| compound | symmetry | functional | result |
|---|---|---|---|
| ScFe2RuC | P4/mmm | DFT (r2SCAN) | ε_2 at 3 eV excluding the intraband (Drude) term 18; ε_2 at 5 eV excluding the intraband (Drude) term 9.6 |
| SrCrTeO6 | P312 | DFT (r2SCAN) | E_form -2.1 eV/atom |
| Ag5Zn4Ga2 | C2/m | DFT (r2SCAN) | lightness (L*) 90; CIELAB a* 0.00; b* coordinate in CIELAB colour space 3; colour coordinate C* (CIELAB) 3 |
| Nb2P4O15 | P-1 | DFT (r2SCAN) | energy spacing of the two uppermost valence bands 0.00 eV |
| SrVH2O | I4/mcm | DFT (r2SCAN) | electric field gradient V_zz at Sr 6.81 ×10²¹ V/m²; Sr quadrupolar asymmetry parameter η_Q 0.00; unsigned quadrupole coupling constant (QCC) of Sr 50.2 MHz; highest-frequency Sr NQR line 8.37 MHz; electric field gradient V_zz at V -4.65 ×10²¹ V/m²; V quadrupolar asymmetry parameter η_Q 0.00 |
| C10H4Cl2N2S | P-1 | r2SCAN+rVV10 | m_h* (11° from b) 0.93 mₑ; m_h* (9° from a) 2.1 mₑ; hole effective mass perpendicular to the ab plane 42 mₑ |
| Cs4TeClF | P21/m | r2SCAN+rVV10 | computed minimum direct band gap 2.51 eV; computed band gap in the presence of spin-orbit coupling 2.38 eV |
| MgCoF4 | I-42m | r2SCAN+U | E_form -3.0 eV/atom |